We ran harmonic transition-state theory on r2SCAN+rVV10//rev-vdW-DF2 on the reaction Ir(CH2CHCHCH2)(Cp)* → Ir(Cp)* + CH2CHCHCH2* on Ir(211) (remark: the same calculation in rev-vdW-DF2 missed its lab check on barriers) and found that its log10(k_f/s⁻¹) at 200 °C is 11.9, its log10(k_f/s⁻¹) at 300 °C is 12.1, its log10(k_f/s⁻¹) at 400 °C is 12.3, its log₁₀(k_−1/s⁻¹), reverse step, per site with θ = 1 for each reacting adsorbate, T = 300 °C is -4.8 and its common logarithm of the reaction probability per molecule striking the surface from the gas at 300 °C is 0.0. We ran B2GP-PLYP-D3(BJ)//ωB97X-D3(BJ) on the gas-phase dissociative electron attachment e⁻ + NbH5 → NbH4⁻ + H (remark: not checked against measurements) and found that its thermodynamic energy threshold E_thr at 0 K is 0.65 eV. When Ta(NH3)Br2(ads) → TaBr2(ads) + NH3(ads) on ε-TaN(10-11) (N termination) is calculated with optB88-vdW//rev-vdW-DF2 (remark: this method puts whole depositions too far uphill), the reaction energy for separately adsorbed reactants and products is -0.36 eV. We ran HSE on a Fe_Si center in 4H-silicon carbide (4H polytype, charge 0, spin 2, on the hexagonal site of Si, about Cs symmetry, nucleus: Si with 4 C at 1.87 to 1.89 Å, 3.1 Å from the atom with the most spin, mean of 4 alike) (remark: the isotropic part lacks core polarization) and found that its ²⁹Si principal hyperfine coupling constant (smallest in magnitude) is -7.26 MHz, its ²⁹Si principal hyperfine coupling constant (intermediate in magnitude) is -7.67 MHz and its silicon-29 hyperfine interaction along the principal axis of strongest coupling is -9.94 MHz. We ran HSE06 on r2SCAN geometries on a Zn atom (bonded to 4 O; 2.58 Å from the defect) at interstitial H (charge +1; as a hydroxyl; nearest metals Ga at 2.4 Å, Zn at 2.6 Å, In at 2.6 Å, Ga at 2.7 Å and Zn at 2.9 Å) in amorphous 1:3:2 indium-gallium-zinc oxide (remark: such values missed their lab check; a learned potential made the glass) and found that its ⁶⁷Zn C_Q is -25.9 MHz. We ran CCSD(T)//ωB97X-D3(BJ) on the gas-phase dissociative electron attachment e⁻ + MnOCl → MnO + Cl⁻ (remark: not checked against measurements) and found that its thermodynamic energy threshold E_thr at 0 K is 0.19 eV. When w-AlN:Sc with Sc at 25% of cation sites ((0001) epitaxial film, -1% biaxial strain, alloy modeled by one Al36Sc12N48 SQS) is calculated with r²SCAN (remark: not checked against measurements), the static dielectric constant in the c-plane, strain-clamped is 8.95 and the low-frequency dielectric constant for E ∥ c, clamped cell is 11.44. When the band of the bend of OH bonded to Si (mixed with the Si-O stretch of OH bonded to Si; motion of the slab's own bonds; 4 modes per cell) at the reacting site before the step O-H* + SiMe2(NMe2)2 → O-SiMe2(NMe2)* + HNMe2 on α-cristobalite SiO2(101) with a single-silanol density of 4.9 nm⁻² (cell covering 1.6 square nanometres) is calculated with r2SCAN+rVV10, the share of the assigned vibration in the band is 59 %. When an H atom (neighbours In at 1.77 Å (which has 5 O); nearest O at 2.45 and 2.72 Å) at interstitial H (charge -1; as H on metal; nearest metals In at 1.8 Å, Ga at 2.4 Å, Zn at 2.6 Å, Zn at 2.7 Å and Ga at 3.3 Å) in amorphous 1:1:4 indium-gallium-zinc oxide is calculated with r²SCAN (remark: such values missed their lab check, which had only other elements; a learned potential made the glass; usually not the lowest form at this charge), the quadrupolar coupling C_Q(²H) is 0.050 MHz and the quadrupolar asymmetry parameter η_Q is 0.12. We ran PBE0-D3(BJ)//ωB97X-D3(BJ) on the gas-phase silylation Mo(CH2CHCH2)Cp(CO)2 + Si2H6 → Mo(SiH3)Cp(CO)2 + SiH3CH2CHCH2 (remark: not checked against measurements) and found that its ΔH_r(T = 298 K) is 48.7 kJ/mol. When an unsupported (111) film with a thickness of 4.95 nm, made of copper (space group Fm-3m) (at 300 K, for charge transport in the [1-21] direction in a slab of 24 atomic planes) is calculated with PBEsol on rescaled r2SCAN geometries (remark: not checked against measurements), the conductance per unit width in the ballistic limit is 69.0 G₀/nm, the ballistic conductance per unit cross-sectional area is 1.08 ×10¹⁵ S/m², the per-area ballistic conductance ratio (G/A)/(G/A)_bulk is 0.953 and the (σ/τ)/(σ/τ)_bulk at equal constant τ is 0.929. When SiH4 adsorbed on a-Si3N4 with an areal density of 4.3 per nm² for NH2 and 4.3 per nm² for NH (cell footprint 1.16 nm²) is calculated with r2SCAN+rVV10 (remark: not checked against measurements; one patch of a glass that a learned potential made; the slab has a lower form), the E_ads of the molecule (negative = bound) is -0.37 eV. We ran r2SCAN+rVV10 on Si in place of Al at the 180° domain wall on (21-30) in wurtzite AlN (an IDB* with a kink every 2½ cells, whose step moves those kinks, charge +1, one defect per 82 Å² of wall) (remark: not checked against measurements) and found that its DW migration barrier, defect-free, same wall area is 1.025 eV. When a surface O atom (bonded to 2 H and Zr; accepting an H bond from O, donating an H bond to O; 0.7 Å above the adsorbate-free surface's top heavy atom) beside reacted H2O2 (split into HO2 (on Zr) and H (on O)) on surface-hydroxylated m-ZrO2(-111) (4.5 OH_br/nm²) (at a coverage of 0.75/nm²) is calculated with PBEsol ΔSCF on r2SCAN+rVV10 geometries (remark: its lab check passed, but had no case like this; other products may be lower), the O 1s binding energy (referenced to the vacuum level of the adsorbate-free surface, calibrated to one measured line) is 538.48 eV and the O 1s core-level shift with respect to the substrate line is 3.65 eV. We ran r2SCAN+rVV10 on Hf0.5Zr0.5O2:La (Pca2₁, 6.25% cation-site substitution, 1.56% of O sites vacant for charge balance) (-1% biaxially strained (111) film, disorder represented by a single Hf15Zr15La2O63 SQS, concerted polarization flip along the tetragonal pathway) (remark: the tetragonal structure is distorted) and found that its volume per cation site at the transition state is 34.05 Å^3 and its calculated band gap (at the transition state) is 4.02 eV. When Ti (space group P63/mmc) (in shear on (0001) along [1-100], other stresses relaxed) is calculated with RPBE (remark: the same calculation in r2SCAN missed its lab check; in r2SCAN the structure is unstable, or nearly so, even before it's strained; sensitive to the electronic smearing; earlier instabilities weren't tested), the theoretical shear strength at the first true-stress peak is 5.45 GPa. When a single W adatom on a single pseudomorphic layer of Au on Ru(0001) is calculated with r2SCAN+rVV10 (remark: this method missed its lab check on metal adatoms; the adatom is metastable, as it's lower once it enters or rearranges the surface; functionals disagree on its spin; the added element's arrangement is assumed), the adsorption energy relative to the free atom (negative = bound) is -2.679 eV. When an unsupported (010) film with a thickness of 0.62 nm, made of titanium disilicide (space group Fddd) (a < b < c setting, 9 layers of atoms, top and bottom cleaved 0.72 Å beyond the next Ti layer to expose Si, top covered with an ordered array of 4.9 Cl adatoms per nm²) is calculated with RPBE on rescaled r2SCAN geometries (remark: this method missed its lab check on elements' work functions), the WF (avg. of top and bottom faces) is 4.74 eV. We ran HSE06 ΔSCF on r2SCAN geometries on Sn_Ga–V_Ga in gallium nitride (charge -2, atom: N with 3 Ga at 1.84 to 1.85 Å, 2.1 Å from the defect) (remark: such values missed their lab check) and found that its N 1s core-level binding energy shift from the defect-free crystal is -2.31 eV. When the gas-phase dissociative electron attachment e⁻ + LaCp2 → LaCp⁻ + Cp is calculated with ωB97M-V//ωB97X-D3(BJ) (remark: not checked against measurements), the thermodynamic energy threshold E_thr at 0 K is 3.69 eV. When an O atom (bonded to 1 Ga and 2 Zn; 2.55 Å from the defect) at interstitial H (charge -1; as H on metal; nearest metals In at 1.9 Å, Ga at 2.0 Å, Zn at 2.6 Å, Ga at 3.1 Å and Zn at 3.4 Å) in amorphous InGaZnO4 is calculated with r²SCAN (remark: such values missed their lab check; a learned potential made the glass; usually not the lowest form at this charge), the ¹⁷O QCC (C_Q) is 2.70 MHz and the quadrupolar asymmetry parameter η_Q is 0.68. When an O atom (bonded to 2 In and 2 Zn; 3.21 Å from the defect) at interstitial H (charge -1; as a hydroxyl; nearest metals Zn at 2.5 Å, Zn at 2.6 Å, Zn at 2.7 Å, In at 2.8 Å and Zn at 3.0 Å) in amorphous indium zinc oxide with an atomic In:Zn ratio of 1:1 is calculated with LAK on r2SCAN geometries (remark: such values missed their lab check; a learned potential made the glass; it may ionize in a larger cell; metals trap two of the electrons, and in HSE06 such forms are almost never as stable as charge +1; includes a lasting rearrangement of the glass), the ¹⁷O QCC (C_Q) is 3.51 MHz. When the removal of one surface atom as TiBr4(g) on TiO2(101) (anatase, initially bare) after HBr adsorption to a surface coverage of 7.8 per square nanometer (simulation cell with a 1.16 nm² cross-section parallel to the surface) is calculated with HSE06//r2SCAN+rVV10 (remark: not checked against measurements; a rebuilt layer, which a real surface needn't reach; an upper bound), the lowest removal energy found among the sites, with any ligands supplied by the surface is 1.91 eV. When Mo/TaC(100) (single adatom, bare surface) is calculated with r2SCAN+rVV10 (remark: this method missed its lab check on metal adatoms), the adsorption energy relative to the free atom (negative = bound) is -2.941 eV. We ran r2SCAN-D4/SMD//B3LYP-D4 on the Si(OH)F2-H + HO2⁻ reaction (Si–H oxidation in water) (3 more waters included explicitly, 1 mol dm⁻³ etchant, oxidation proceeds stepwise) (remark: this method missed its lab check) and found that its Gibbs free energy of activation ΔG‡ at 25 °C for the greatest climb from the reactants or any previously reached minimum (whether or not on the path) is 65.9 kJ/mol and its decadic logarithm of the Eyring–Polanyi rate per bond in s⁻¹ at 25 °C with etchant at 1 mol dm⁻³ is 1.3. We ran optB88-vdW//rev-vdW-DF2 on the reaction MoO2F2(g) + SiH(CH3)3(g) → Mo(s) + SiF2(g) + 2 CO(g) + 7/2 H2(g) + CH3(g) (remark: this method missed its lab check, putting depositions too far uphill) and found that its ΔE_elec of reaction is 6.59 eV, its Gibbs free energy change at 200 °C for gaseous reactants and products each at 1 bar is 2.30 eV, its Gibbs free energy change at 300 °C for gaseous reactants and products each at 1 bar is 1.57 eV and its Gibbs free energy change at 400 °C for gaseous reactants and products each at 1 bar is 0.84 eV. We ran rev-vdW-DF2 on outward diffusion of B at the Rh(111) surface (1.8 B atoms/nm², from its most stable site up to 2.15 Å deep to that on the surface) (remark: not checked against measurements) and found that its overall activation energy (no ZPE) is 1.54 eV, its ΔE_ZPE (transition state minus initial state) is -0.03 eV and its frequency prefactor evaluated at 300 °C is 8.9e+12 s⁻¹. We ran harmonic transition-state theory on RPBE//rev-vdW-DF2 on Al(CH3)3Cl* + RhCl2* → Al(CH3)2Cl* + Rh(CH3)Cl2* on RhAl(110) (Al/Rh termination) (remark: the saddle is only one stage's, and another may be higher; DFT didn't follow the whole path) and found that its log₁₀(k_−1/s⁻¹), reverse step, per site with θ = 1 for each reacting adsorbate, T = 300 °C is 5.3. When C15 Al2Ca (space group Fd-3m) is calculated with r²SCAN (remark: not checked against measurements), the resistivity–mean free path product, constant-λ approximation is 11.7 ×10⁻¹⁶ Ω m². When the isolated neutral Ar–Hf diatomic system (in the lowest electronic state located) is calculated with scalar-relativistic r2SCAN, the energy difference ΔE between the second-lowest and lowest electronic configurations found at a separation of 1.3 Å is 0.61 eV, the energy difference ΔE between the second-lowest and lowest electronic configurations found at a separation of 1.4 Å is 0.36 eV, the energy difference ΔE between the second-lowest and lowest electronic configurations found at a separation of 1.5 Å is 0.16 eV, the energy difference ΔE between the second-lowest and lowest electronic configurations found at a separation of 1.8 Å is 0.04 eV, the energy difference ΔE between the second-lowest and lowest electronic configurations found at a separation of 2 Å is 0.04 eV and the energy difference ΔE between the second-lowest and lowest electronic configurations found at a separation of 2.2 Å is 0.04 eV. We ran LAK on r2SCAN geometries on an In atom (bonded to 5 O; 3.15 Å from the defect) at interstitial H (charge -1; as a hydroxyl; nearest metals In at 2.5 Å, Zn at 2.7 Å, In at 2.7 Å, In at 2.8 Å and In at 3.1 Å) in amorphous 3:1:1 indium-gallium-zinc oxide (remark: such values missed their lab check, which had only other elements; a learned potential made the glass; it may ionize in a larger cell; metals trap two of the electrons, and in HSE06 such forms are almost never as stable as charge +1; includes a lasting rearrangement of the glass) and found that its ¹¹⁵In nuclear quadrupole coupling constant (C_Q) is 195 MHz. When the Si–O bond-breaking step in the wet etching of SiO2 (modeled by the Si(OSiH3)(OH)2-OSiH3 cluster) by aqueous HF with H3PO4 (reactants plus 3 explicit H2O, preformed etchant complex conc. 1 M, associative mechanism) is calculated with r2SCAN-D4/SMD//B3LYP-D4 (remark: this method missed its lab check), the Gibbs free energy barrier at 25 °C (largest rise from the reactants or any preceding minimum) is 53.4 kJ/mol and the log10 of the Eyring rate constant per bond (s⁻¹) at 25 °C and 1 M preassociated etchant is 3.4.